{"formula": "hydroxylated monoclinic HfO2(-111), with 2.3 terminal OH and 2.3 bridging OH per nm²", "case": "reaction O-H* + SiPh(OMe)3 → O-SiPh(OMe)2* + MeOH (first ligand exchange), 1.31 nm² cell", "xc": "r²SCAN+rVV10", "remark": "this method missed its lab check on barriers; a higher saddle may lie on the way; the saddle covers only a later part of the step; the saddle covers only part of the step", "reverse barrier (from the adsorbed products) [eV]": 1.51}
{"formula": "elementary step SiCl₄* → SiCl₃* + Cl* on the Si termination of tetragonal MoSi₂(112) at 14.5 nm⁻² F precoverage", "case": "supercell area of 1.24 nm²", "xc": "optB88-vdW//rev-vdW-DF2", "remark": "the same calculation in rev-vdW-DF2 missed its lab check on clean surfaces' barriers; the surface itself rearranges; the layer has a lower arrangement that the search missed; the saddle has no imaginary mode on a rigid slab; may include a further rebuilding of the surface; the saddle is mainly another motion than the bond's breaking", "activation barrier from the adsorbed reactant [eV]": 3.01}
{"formula": "bare (110) face of In₀.₅Ga₀.₅As", "case": "surface Ga atom (bonded to 3 As, and to Cl of the adsorbate; 0.7 Å below the adsorbate-free surface's top heavy atom) beside intact adsorbed Cl2, adsorbed at a surface density of 0.69 × 10¹⁴ per cm²", "xc": "PBEsol ΔSCF on r²SCAN+rVV10 geometries", "remark": "its lab check passed, but had no case like this; the alloy is an ordered stand-in; at best metastable, as a reacted form is lower", "core-level Ga 2p3/2 binding-energy shift (relative to the substrate's own line) [eV]": 0.24}
{"formula": "SiO₂(101) (α-cristobalite, single SiOH: 4.9 nm⁻²)", "case": "surface O atom (bonded to Si, and to Sb of the adsorbate; 0.4 Å below the adsorbate-free surface's top heavy atom) beside the adsorbed product of the step O-SbCl2* + H2O → O-SbCl(OH)* + HCl (earlier: SbCl3 binds at O-H and loses Cl as HCl), adsorbed at a surface density of 0.61 × 10¹⁴ per cm²", "xc": "r²SCAN on r²SCAN+rVV10 geometries", "remark": "the product may have lower forms", "Bader charge of O (ground state) [e]": -1.46}
{"formula": "gaseous AlMe(iPr-amd)", "case": "name: (N,N'-diisopropylacetamidinato)(methyl)aluminium", "xc": "ωB97M-V//ωB97X-D3(BJ)", "remark": "not checked against measurements", "adiabatic ionization energy [eV]": 4.61}
{"formula": "an O dangling bond (backed by one Hf) near the interface of amorphous HfO2 on monolayer WSe2", "case": "1.2 Å into the amorphous HfO2 from interface 1, total charge 0, reaction: O-H → bare O + H on a nearby anion", "xc": "r²SCAN+rVV10", "remark": "one path at one site in one model; not checked against measurements", "forward barrier [eV]": 1.73, "reverse barrier [eV]": 0.52, "reaction energy (final less initial state) [eV]": 1.21}
{"formula": "Nb₂O₅ in the amorphous state", "case": "reaction Nb-O + HF → Nb-F + H-O of one molecule with one Nb-O bond, attack at the Nb of one NbO6 unit, 2 Å bond taken as typical, leaving O shared by 2 Nb with a bridging angle of 163°", "xc": "r²SCAN+rVV10", "remark": "a learned potential made the glass; other bonds change too; the attacked bond doesn't fully break", "zero-point correction to the transition-state energy (relative to the free gas and the empty glass) [eV]": -0.02, "zero-point correction to the reaction energy (from the free gas and the empty glass) [eV]": 0.10}
{"formula": "reactant complex of the gas-phase protolysis TaH3Cp2 + CH3CH2OH → TaH2(CH3CH2O)Cp2 + H2", "case": "S = 0", "xc": "PBE0-D3(BJ)//ωB97X-D3(BJ)", "remark": "not checked against measurements", "enthalpy at 298 K relative to the separated reactants [kJ/mol]": -27.6}
{"formula": "ordered Mg₀.₁₂₅Zn₀.₈₇₅Se", "sg": "F4̄3m", "case": "zinc-site boron, ordered-alloy host, defect on the 24g Wyckoff position with 4 Se neighbours (mean distance 2.46 Å), growth extreme that favours the defect, μ_B − μ_B(elemental) = -0.37 eV, μ_Zn − μ_Zn(elemental) = -1.6 eV", "xc": "r²SCAN with HSE06 band edges", "remark": "not checked against measurements", "formation energy with Fermi level at valence band top (charge +1) [eV]": 0.15, "formation energy with Fermi level at valence band top (charge -1) [eV]": 5.17, "formation energy with Fermi level in mid gap [eV]": 1.40}
{"formula": "rutile TiO2", "sg": "P42/mnm", "case": "Os on Ti's site, charge +3, spin 1/2, about D2h symmetry, nucleus: O with 1 Os at 1.84 Å and 2 Ti at 2.14 to 2.15 Å, 1.84 Å from the atom with the most spin, mean of 2 alike", "xc": "r²SCAN on HSE06 geometries", "quadrupole coupling eQVzz/h of ¹⁷O [MHz]": -1.68, "net spin on the atom (in its Voronoi cell) [electrons]": -0.017}
{"formula": "baddeleyite-type (P21/c) HfO₂ with Ca substituting 3.12% of the cations, dopant-compensating vacancies on 1.56% of the O sites and additional uncompensated vacancies on 1.56% of the O sites", "case": "stress-free, Hf₃₁CaO₆₂ SQS supercell, one configuration", "xc": "r²SCAN+rVV10", "remark": "not checked against measurements", "mean static permittivity (at fixed strain)": 17.2, "mean optical permittivity": 4.69, "lowest principal static permittivity (at fixed strain)": 14.3, "middle principal static permittivity (at fixed strain)": 18.0, "highest principal static permittivity (at fixed strain)": 19.3}
{"formula": "Si–N bond scission by N(CH₃)₄⁺/OH⁻ in water for the Si(NHSiH₃)₂(NH₂)-NH₂ cluster model of silicon nitride", "case": "reactants plus 3 explicit H2O, preformed etchant complex conc. 1 M, associative mechanism", "xc": "PBE0-D3(BJ)/SMD//B3LYP-D4", "remark": "this method missed its lab check; the change with temperature is unreliable; ωB97M-V's Si-N barriers are far below those from measured etch rates", "log10 of the Eyring rate per bond in s⁻¹ (80 °C, 1 mol/L of preassociated etchant)": 3.5}